Computed values

Formula, System, Functional, Remark, (+6/+5) charge transition level above the a-In3GaZn2O8 VBM [eV]
an O vacancy with added S near the interface of amorphous Al2O3 on amorphous In3GaZn2O8, 0.4 Å into the amorphous Al2O3 from interface 1, HSE, one site in one model; a metastable level; the passivant doesn't stay bonded at the defect; includes a wider rearrangement of the stack; its depth differs with its charge; this method missed its lab check, 1.53